hydroxylated wurtzite ZnO(0001) with a bridging OH density of 5.6 × 10¹⁴ cm⁻², surface Zn atom (bonded to 3 O, and to O of the adsorbate; 1.3 Å below the adsorbate-free surface's top heavy atom; one of 2 alike) beside the adsorbed product of the step OH* + H2O2 → OOH* + H2O, coverage 0.92 per nm² by r2SCAN+rVV10 (remark: the slab has an unscreened polarization field; the product may have lower forms) → shortest Zn-O bond distance 1.96 Å, d_max(Zn–O) 1.97 Å, r(Zn_surf–O_ads) 2.05 Å